Calculated properties

Sc2RuPt (space group P4/mmm) by AM05 -> volume 16.5 Å³ per atom
CuZr4 (space group I4/mmm) by r2SCAN+SOC -> energy of formation -0.06 eV per atom
AgLu2Pd (space group P4/mmm), under uniaxial strain of +1.5% in the [110] direction by HSE06 -> lowest optical phonon at the zone centre (negative if imaginary) 60.83 cm⁻¹
GeSc2STe3 (space group R3m) by rVV10 -> volume 27.1 Å³ per atom